First-principles data

PBEsol+DMFT run on HfNb2TaC4 in Pmm2, No. 25 finished: highest long-lived on-site d-electron moment in the paramagnetic (PM) phase = 0.074 μB, max. d-shell μ_inst = 1.655 μB, quasiparticle mass renormalization = 1.035
PBEsol+DMFT run on Y4Ru3In in P4/mmm finished: highest long-lived on-site d-electron moment in the paramagnetic (PM) phase = 0.134 μB, max. d-shell μ_inst = 1.488 μB, quasiparticle mass renormalization = 1.104
PBEsol+DMFT run on PtNi5 in P-6m2 finished: highest long-lived on-site d-electron moment in the paramagnetic (PM) phase = 0.449 μB, max. d-shell μ_inst = 1.052 μB, quasiparticle mass renormalization = 2.490
PBEsol+DMFT run on CoPtMn in Imm2, No. 44 finished: highest long-lived on-site d-electron moment in the paramagnetic (PM) phase = 2.937 μB, max. d-shell μ_inst = 3.291 μB
PBEsol+DMFT run on Rb2PdH6 in Fm-3m, No. 225 finished: highest long-lived on-site d-electron moment in the paramagnetic (PM) phase = 0.000 μB, max. d-shell μ_inst = 0.836 μB
PBEsol+DMFT run on MgMn2Au3 in P4/mmm, No. 123 (remark: not the ground state) finished: highest long-lived on-site d-electron moment in the paramagnetic (PM) phase = 3.859 μB, max. d-shell μ_inst = 3.938 μB
PBEsol+DMFT run on Na2NiZnO4 in P2/m, No. 10, +2.4% uniaxial deformation along [100] finished: highest long-lived on-site d-electron moment in the paramagnetic (PM) phase = 0.250 μB, max. d-shell μ_inst = 1.213 μB, quasiparticle mass renormalization = 1.196
PBEsol+DMFT run on Zr2CrPt in Cmmm, No. 65 finished: highest long-lived on-site d-electron moment in the paramagnetic (PM) phase = 0.767 μB, max. d-shell μ_inst = 2.099 μB, quasiparticle mass renormalization = 1.447